* monoclinic HfGe3O8 (P2): DFT (PBEsol) mean distance from the Ge site to its 6 nearest neighbours 1.918 Å